Computed values

## free-standing ZrO2 slab (parent phase: polar orthorhombic Pca21, orientation: (100), cation layers: 6), top and bottom surfaces each with 2 adsorbed H2O per 26 Å² cell, polar direction c
r2SCAN on r2SCAN+rVV10 geometries results
remark: the same calculation in r2SCAN+rVV10 missed its lab check; the bare film is only metastable
energy change from the bare film (per H2O taken up, negative if favorable): -1.315 eV